First-principles data

- Ag2Te (P4212): r2SCAN+rVV10 Re(ε) at 633 nm 15, imaginary part of the relative permittivity at 633 nm 5.8
- monoclinic C18H12FeN5O3 (No. 4): r2SCAN+rVV10 N 2p electron count per atom (filled states) 3.4, centroid of the occupied N 2p PDOS (E_VBM = 0) -5.68 eV, H 1s electron count per atom (filled states) 0.6, centroid of the occupied H 1s PDOS (E_VBM = 0) -6.50 eV
- La2Ge (Pnma): r2SCAN meta-GGA ω_p 1.82 eV, Fermi velocity v_F (rms) 2.47 ×10⁵ m/s, ρ_0λ product 38.3 ×10⁻¹⁶ Ω m², minimum plasma frequency 1.26 eV, maximum plasma frequency 2.25 eV, ρλ product along the best axis 25.3 ×10⁻¹⁶ Ω m²
- tetragonal Mn4Si7 (No. 116): r2SCAN meta-GGA mean Bader charge on manganese atoms -0.13 e, mean Bader charge on silicon atoms 0.07 e
- monoclinic RbAuSe3 (No. 15): r2SCAN+rVV10 V/N 29.6 Å³ per atom
- cubic K2ZnNiF6 (No. 225): r2SCAN+U principal component of the electric field gradient at the fluorine site 9.96 ×10²¹ V/m², η of the EFG at F 0.00
- orthorhombic ZrPt4 (No. 74): r2SCAN meta-GGA theoretical E_g (with SOC) 0.00 eV
- triclinic ordered VI0.5Br2.5 (No. 1): r2SCAN+U+rVV10 net spin moment 0.00 Bohr magnetons per atom